Calculated properties

derived from r²SCAN and from the RPA on the volume (on r²SCAN's orbitals) gives Li$_{6}$Zr$_{2}$O$_{7}$ (C2/c, #15) a contraction due to the RPA correction of 0.2 %.
the RPA on the spins' coupling (on r²SCAN+U's orbitals) predicts that LiFe$_{2}$Rh$_{3}$O$_{8}$ (R3m, #160) has an E$_{AFM}$ − E$_{FM}$ (RPA) of -78 meV per magnetic atom and a superexchange interaction via one bridging anion in the random-phase approximation of -25.9 meV.
r2SCAN predicts that LaRh2B2C (I4/mmm) has a cell volume per atom of 13.0 Å³/atom.
r2SCAN gives K$_{2}$ZrO$_{3}$ (Pnma, #62) a magnetic moment per atom of 0.00 μ_B/atom.